Simulation summary

1. phase III potassium nitrate: rev-vdW-DF2 net magnetic moment μ 0.00 μB/atom
2. ZnInGaTeS₃ (P2/m): r²SCAN+rVV10 net magnetic moment μ 0.00 μB/atom
3. NeP₂ (P-3m1): hybrid DFT (HSE06) calculated energy band gap 2.62 eV
4. magnesium aluminum selenide (Mg₂Al₂Se₅) (P-3m1): r²SCAN+rVV10 formation energy from the elements -1.21 eV atom⁻¹